Computed values

Al(N(CH3)2)(C2H5)* → Al(N(CH3)2)* + C2H5* on the Al-terminated Al3Ta(110) surface by harmonic transition-state theory on optB88-vdW//rev-vdW-DF2 (remark: the same calculation in rev-vdW-DF2 missed its lab check on barriers; the saddle has no imaginary mode on a rigid slab) → log₁₀ of the forward rate constant kf (s⁻¹) at 200 °C 3.0, log₁₀ of the forward rate constant kf (s⁻¹) at 300 °C 4.9, log₁₀ of the forward rate constant kf (s⁻¹) at 400 °C 6.2, log₁₀(k_−1/s⁻¹), reverse step, per site with θ = 1 for each reacting adsorbate, T = 300 °C 11.7
conversion of the ring species cyclo[C(CH2CH3)(O)CHCHCHCH]* to cyclo[C(CH2CH3)(O)CCHCHCH]* with release of H* onto Ru(10-15) by harmonic transition-state theory on r²SCAN+rVV10//rev-vdW-DF2 (remark: the same calculation in rev-vdW-DF2 missed its lab check on barriers) → log₁₀ of the forward rate constant kf (s⁻¹) at 200 °C 9.3, log₁₀ of the forward rate constant kf (s⁻¹) at 300 °C 9.9, log₁₀ of the forward rate constant kf (s⁻¹) at 400 °C 10.4, log₁₀(k_−1/s⁻¹), reverse step, per site with θ = 1 for each reacting adsorbate, T = 300 °C 7.0